DFT-r2SCAN run on Ca3InN3 [Cmcm], neutral N interstitial, 28-atom cell, from the pure elements finished: E_form = 1.0 eV
r2SCAN+D3(BJ)-ATM run on W3Ta13 [#38], neutral vacant Ta site (site 3 of 7), Ta-rich environment, 32 atoms per supercell (remark: doubtful: it includes the strain energy of another functional's geometry) finished: E_form = 3.8 eV
DFT-PBEsol run on AgNCO [#160], neutral vacant N site, 32-atom supercell, referenced to the pure elements (remark: doubtful: the cell's symmetry or starting geometry may have kept it from a lower structure) finished: E_form = 1.6 eV
DFT-HSE06 run on Nb15Ta [#65], neutral vacant Nb site (site 4 of 7), Nb-rich environment, 32 atoms per supercell (remark: doubtful: it includes the strain energy of another functional's geometry) finished: E_form = 3.1 eV
DFT-r2SCAN run on Hf8CN5 [#8], neutral interstitial O, 28-atom supercell, referenced to the pure elements (remark: doubtful) finished: E_form = -5.2 eV
DFT-r2SCAN run on SnNi2Sc5 [#69], neutral Ni-on-Sn antisite, 32-atom supercell, referenced to the pure elements finished: E_form = 1.4 eV
DFT-PBEsol run on LaNiGa [P63/mmc], neutral Ga vacancy, 24-atom cell, from the pure elements finished: E_form = 1.7 eV
DFT-HSE06 run on Ta5Zr3C8 [#8], neutral vacant Ta site (site 4 of 5), 48-atom supercell, referenced to the pure elements (remark: doubtful: it includes the strain energy of another functional's geometry) finished: E_form = 6.4 eV